Simulation summary

- Co₂Ag₃Cu₁₁ (P3m1, trigonal): EAM (force field) shear modulus (VRH average) 28.15 GPa, Young's modulus E in the Hill approximation 78.43 GPa, C11 153.9 GPa, C12 110.5 GPa, C13 88.49 GPa, C33 225.7 GPa